Calculated properties

[PBEsol] SiN3Cl in P2_1/m: volume = 19 Å³/atom